crystal & case & method & remark & result \\
\hline
OH/H-terminated GaAs(110) (one OH on each surface Ga, one H on each surface As) & band of the O-H stretch of OH bonded to Ga (the higher in wavenumber of 2 such; one mode per cell) at the reacting site after the step O-H* + SiMe3(NMe2) → O-SiMe3* + HNMe2, 1.4 nm² surface cell & PBEsol & the product may have lower forms & avg. bond length (stretching bonds) 0.973 Å \\
diamond (carbon) & $\mathrm{Pd_{C}}$ center, charge +1, spin 1/2, about C3v symmetry, nucleus: Pd with 12 C at 1.85 to 2.56 Å, part of the defect, 1.86 Å from the atom with the most spin & HSE06 & transition-metal guests' couplings missed their lab check; the orbital term is left out, and may be large & axial term (A∥ − a)/2 of the hyperfine interaction with the palladium-105 nucleus -49.9 MHz \\
Se substituted for the threefold-coordinated N of a dangling bond backed by three Ga, near the interface of Si$_{3}$N$_{4}$ with the polar faces of GaN & in the GaN, 1.0 Å away from interface 2 with Si$_{3}$N$_{4}$, nitrogen face (000$\bar{1}$) & HSE06 & one site in one model & M$_{tot}$ (spin) for charge state +1 1 μB; closest-neighbor bond length of the Se atom, to Ga, charge state +1 2.316 Å; IAO partial charge on Se (charge state +1) 0.02 e; largest Hirshfeld-projected spin on any one atom, an N atom, charge state +1 0.55 μB \\
clean TiC(100) surface & ordered monolayer of the carboxylic acid C7H6O2 (R-COOH → RCOO* + ½ H2, R = phenyl), 3.57 × 10¹⁴ molecules/cm², 1 per cell & rev-vdW-DF2 & this kind of calculation missed its lab check & molecular layer thickness, taken as the vertical distance from the uncoated surface's top atom to the layer's top atom, H not counted 6.9 Å \\
MgO (magnesium oxide) & $\mathrm{Hf_{Mg}}$ center, spin state with total moment 1 μB for defect charge +1 and 2 μB for defect charge 0 & HISS & such values missed their lab check & Franck–Condon energy E$_{FC}$ in final charge state +1, from the ground-state geometry of initial charge state 0 1.30 eV; Huang-Rhys parameter for charge state +1, from the relaxed geometry of charge state 0 16; effective vibrational energy ħΩ of the charge +1 state along the +1/0 configuration coordinate 78 meV; effective vibrational energy ħΩ of the charge 0 state along the +1/0 configuration coordinate 76 meV \\
the aqueous oxidation of the Ga-As bond of GaCl2(H2O)-AsH2 (a cluster model of GaAs) by Br2 & 3 further explicit waters, etchant at 1 mol/L, multistep oxidation & PBE0-D3(BJ)/SMD//B3LYP-D4 & this method missed its lab check; the metal has fewer neighbors than in many solids, so may react far more easily than its film; the metal may hold too few waters; ωB97M-V's barriers on metals are below measured ones & effective activation Gibbs energy at 25 °C (maximum rise above the lowest preceding minimum, reactants included) 5.8 kJ/mol; log10 of the per-bond transition state theory rate in s⁻¹ at 25 °C in 1 M etchant 11.8 \\
SiCl$_{2}$(ads) → SiCl(ads) + Cl(ads) on CoSi$_{2}$(111) (Si termination, O precoverage 10.8 nm⁻²) & supercell area of 1.12 nm² & harmonic transition-state theory on r²SCAN+rVV10//rev-vdW-DF2 & the same calculation in rev-vdW-DF2 missed its lab check on clean surfaces' barriers; the surface itself rearranges; the layer rearranges into a lower form than its reference; an adsorbed state may be short-lived; the layer has a lower arrangement that the search missed; may include a further rebuilding of the surface; only an estimate, as no saddle converged; may be too fast, as any rise to the separated fragments isn't counted & log10 k$_{b}$ (s⁻¹ per site, unit coverages) at 300 °C 5.0 \\
first intermediate in the aqueous cleavage of the In-O bond of In(OH)2(H2O)-OSi(OH)3 (a cluster model of a silicate of In) by HCl & 3 further explicit waters, etchant at 1 mol/L, its parts already together, a path on which the metal first binds the new group; at this point: with the bond whole and a new group other than water on the metal & B3LYP-D4/C-PCM & - & r(In–O_leaving) 2.141 Å; In-Cl bond length (entering group) 2.468 Å; entering group–reaction centre–leaving group bond angle 99 deg \\